At the r2SCAN+U level, thallium niobium vanadium chloride (TlNb3VCl11) in Pnma, no. 62 shows an average Bader volume per Tl atom of 33.9 Å³, an average Bader volume per Nb atom of 13.3 Å³, an average Bader volume per V atom of 11.1 Å³ and an average Bader volume per Cl atom of 27.3 Å³.

At the r2SCAN+rVV10 level, cadmium gallium bismuth sulfide (CdGa4Bi4S) in R3m, no. 160 shows an average Bader volume per Cd atom of 24.7 Å³, an average Bader volume per Ga atom of 22.0 Å³, an average Bader volume per Bi atom of 39.5 Å³ and an average Bader volume per S atom of 31.2 Å³.

According to r2SCAN+rVV10, C24H42Br2N2S2Si2 in P-1, no. 2 has an average Bader volume per N atom of 17.3 Å³, an average Bader volume per H atom of 6.9 Å³, an average Bader volume per Si atom of 4.7 Å³, an average Bader volume per C atom of 10.0 Å³, an average Bader volume per S atom of 24.6 Å³ and an average Bader volume per Br atom of 32.8 Å³.

According to r2SCAN+rVV10, magnesium mercury cadmium sulfide (MgHgCd2S4) in I-42m, no. 121 has an average Bader volume per Mg atom of 6.3 Å³, an average Bader volume per Hg atom of 25.1 Å³, an average Bader volume per Cd atom of 20.4 Å³ and an average Bader volume per S atom of 30.9 Å³.

At the r2SCAN meta-GGA level, YAu6In intermetallic in C2/m, no. 12 shows an average Bader volume per Y atom of 13.5 Å³, an average Bader volume per Au atom of 20.6 Å³ and an average Bader volume per In atom of 15.9 Å³.

According to r2SCAN meta-GGA, SrCaGa intermetallic in C2/m, no. 12 has an average Bader volume per Sr atom of 26.9 Å³, an average Bader volume per Ca atom of 21.8 Å³ and an average Bader volume per Ga atom of 51.8 Å³.

According to r2SCAN meta-GGA, YAuZn3 intermetallic in P21/m, no. 11 has an average Bader volume per Y atom of 15.4 Å³, an average Bader volume per Au atom of 24.8 Å³ and an average Bader volume per Zn atom of 16.4 Å³.

According to r2SCAN meta-GGA, LaCuGeN in P4/nmm, no. 129 has an average Bader volume per La atom of 20.3 Å³, an average Bader volume per Cu atom of 14.0 Å³, an average Bader volume per Ge atom of 16.6 Å³ and an average Bader volume per N atom of 15.4 Å³.

According to r2SCAN meta-GGA, VMo2Rh9 intermetallic in P4/mmm, no. 123 has an average Bader volume per V atom of 9.3 Å³, an average Bader volume per Mo atom of 12.5 Å³ and an average Bader volume per Rh atom of 14.6 Å³.

At the r2SCAN meta-GGA level, hafnium titanium palladium arsenide (HfTi2Pd4As4) in Pm, no. 6 shows an average Bader volume per Hf atom of 13.4 Å³, an average Bader volume per Ti atom of 10.7 Å³, an average Bader volume per Pd atom of 17.9 Å³ and an average Bader volume per As atom of 20.4 Å³.

According to r2SCAN meta-GGA, CaMg5 intermetallic in F-43m, no. 216 has an average Bader volume per Ca atom of 17.3 Å³ and an average Bader volume per Mg atom of 20.6 Å³.

According to r2SCAN meta-GGA, thiospinel Lu2FeS4 has an average Bader volume per Lu atom of 13.5 Å³, an average Bader volume per Fe atom of 14.3 Å³ and an average Bader volume per S atom of 29.0 Å³.